First-principles data

formula  space group  system  method  remark  result
beta-WB  Cmcm  -1.2% biaxial strain in the (001) plane  PET-OMAD-S (machine-learned potential)  -  energy relative to the unstrained structure 4.435 meV atom⁻¹; average in-plane stress (tensile positive) -6.065 GPa
Ga2In2NSb3  R-3m  -  HSE12s  doubtful  density of states within about 0.2 eV of the Fermi energy 0.401 states/eV per atom